Q: What does LDA give for Y$_{2}$Ir$_{2}$In (Immm) (+1.5% isotropic strain within the (100) plane)?
A: The density of states within about 0.2 eV of the Fermi level is 0.649 states/eV per atom, the energy relative to the unstrained cell is 4.674 meV/atom and the mean in-plane stress, positive in tension is 2.341 GPa.

Task: estimate the MS-PBEl result for Hf$_{4}$CuZnN$_{2}$ (P-6m2).
Answer: density of states within about 0.2 eV of the Fermi level 0.589 states/eV per atom

Q: What does LDA give for GeSi$_{6}$C (P3m1) (+1.5% isotropic strain within the (0001) plane)?
A: The density of states within about 0.2 eV of the Fermi level is 0.087 states/eV per atom, the energy relative to the unstrained cell is 5.293 meV/atom and the mean in-plane stress, positive in tension is 3.232 GPa.

Q: What does HSE06+D3(BJ) give for HfSnS$_{2}$Te$_{2}$ (P3m1) (ε_[11-20] = +3%, uniaxial)?
A: The density of states within about 0.2 eV of the Fermi level is 0.096 states/eV per atom, the energy relative to the unstrained cell is 4.900 meV/atom and the uniaxial stress, positive in tension is 2.346 GPa.

Q: What does HISS+SOC give for Ti2VMoN2 (Imm2) (-3% uniaxial strain along [001], other dimensions held)?
A: The density of states within about 0.2 eV of the Fermi level is 0.384 states/eV per atom.

Task: estimate the LDA result for V$_{3}$Pd$_{2}$ (I4/mmm).
Answer: density of states within about 0.2 eV of the Fermi level 0.907 states/eV per atom

Q: What does HSE06 give for Sb$_{3}$Ga$_{2}$PAs$_{4}$ (Imm2)?
A: The density of states within about 0.2 eV of the Fermi level is 0.226 states/eV per atom.

Task: estimate the HSEsol result for ordered Hf$_{0.5}$Zr$_{0.5}$Ni$_{2}$ (F-43m).
Answer: density of states within about 0.2 eV of the Fermi level 0.467 states/eV per atom

Task: estimate the PBEsol result for ScRhCu$_{2}$ (P4/mmm).
Answer: density of states within about 0.2 eV of the Fermi level 0.184 states/eV per atom, mean Fermi velocity 5.060 10⁵ m/s, shear modulus (Hill average) 66.24 GPa, Young's modulus (Hill average) 174.0 GPa, elastic constant C11 220.4 GPa and elastic constant C12 136.4 GPa

Q: What does TASK give for Nb$_{4}$N$_{5}$ (I4/m) (+1.6% isotropic strain within the (001) plane)?
A: The density of states within about 0.2 eV of the Fermi level is 0.223 states/eV per atom.

Q: What does WC give for TaNbMoNi (F-43m)?
A: The density of states within about 0.2 eV of the Fermi level is 1.130 states/eV per atom and the mean Fermi velocity is 3.142 10⁵ m/s.

Q: What does r2SCAN-L give for Nb5Cr (Cmmm) (-3.6% biaxial strain in the (010) plane) (remark: doubtful: the average over energy may be far from the value at the Fermi level itself, and can even change the other way)?
A: The density of states within about 0.2 eV of the Fermi level is 1.264 states/eV per atom.

Task: estimate the LDA result for BaMgAl$_{2}$Si (Imm2).
Answer: density of states within about 0.2 eV of the Fermi level 0.322 states/eV per atom

Task: estimate the LDA result for La$_{2}$InCuSi$_{2}$ (P-6m2).
Answer: density of states within about 0.2 eV of the Fermi level 0.680 states/eV per atom

Q: What does LDA give for Ga$_{3}$BNSb$_{3}$ (Amm2) (in the unit cell of Ga$_{3}$BNAs$_{3}$)?
A: The density of states within about 0.2 eV of the Fermi level is 0.150 states/eV per atom.

Q: What does SCAN+rVV10 give for Cu3Au-type Ni$_{3}$Sn (ε_[001] = -0.8%, uniaxial)?
A: The density of states within about 0.2 eV of the Fermi level is 0.650 states/eV per atom, the mean Fermi velocity is 1.523 10⁵ m/s, the energy relative to the unstrained cell is 0.334 meV/atom and the uniaxial stress, positive in tension is -1.196 GPa.

Task: estimate the HSE06 result for Au$_{2}$SbTe (P-6m2).
Answer: density of states within about 0.2 eV of the Fermi level 0.409 states/eV per atom

Q: What does LAK give for Y$_{2}$ZnIn (P4/mmm) (ε_[001] = +1.2%, uniaxial)?
A: The density of states within about 0.2 eV of the Fermi level is 0.618 states/eV per atom, the mean Fermi velocity is 4.006 10⁵ m/s, the energy relative to the unstrained cell is 0.460 meV/atom and the uniaxial stress, positive in tension is 0.668 GPa.

Q: What does PBEsol give for LaAl2B2 (P-3m1) (on the lattice of LaAl2C2)?
A: The density of states within about 0.2 eV of the Fermi level is 0.412 states/eV per atom, the Drude plasma energy (mean over directions) is 4.644 eV, the Drude plasma energy (in the basal plane) is 4.655 eV, the Drude plasma energy (along c) is 4.621 eV, the resistivity times mean free path, ρλ (mean over directions) is 12.98 10⁻¹⁶ Ω m² and the resistivity times mean free path, ρλ (in the basal plane) is 12.67 10⁻¹⁶ Ω m².

Q: What does r2SCAN+rVV10 give for LaCo3Pd2 (Cmmm) (-2% uniaxial strain along [010])?
A: The density of states within about 0.2 eV of the Fermi level is 0.819 states/eV per atom, the spin polarisation near the Fermi level is -66.33 %, the largest spin moment on one atom is 1.929 μB, the energy relative to the unstrained cell is 2.247 meV/atom and the uniaxial stress, positive in tension is -2.304 GPa.

Task: estimate the LDA result for LiCdAs (R-3m).
Answer: density of states within about 0.2 eV of the Fermi level 0.034 states/eV per atom

Task: estimate the r2SCAN result for YZrF6 (Fm-3m).
Answer: density of states within about 0.2 eV of the Fermi level 0.986 states/eV per atom

Q: What does optB88-vdW give for Cr$_{2}$Mn$_{3}$Al (P4/mmm) (at a pressure of 5 GPa)?
A: The density of states within about 0.2 eV of the Fermi level is 0.655 states/eV per atom.

Q: What does vdW-DF-cx give for SrCr2C2 (I4/mmm) (+1% biaxial strain in the (001) plane)?
A: The density of states within about 0.2 eV of the Fermi level is 0.893 states/eV per atom, the largest spin moment on one atom is 0.000 μB, the energy relative to the unstrained cell is 1.146 meV/atom and the mean in-plane stress, positive in tension is 1.698 GPa.